[r²SCAN] Mn5Co4Ru [P4/mmm]: unscreened plasma energy of free electrons = 3.94 eV, least unscreened plasma energy over polarisations = 3.47 eV, lowest plasmon = 9.46 eV, sunlight absorbed by an opaque piece = 41 %, daylight through a 10 nm film = 21 %, width of hyperbolic range = 0.00 eV